Computed values

formula	system	theory	Hirshfeld charge on the Pb atom [e]	Hirshfeld charge on each H atom [e]
gaseous PbH3⁻	singlet, anion of: lead trihydride	ωB97X-D3(BJ)	-0.36	-0.21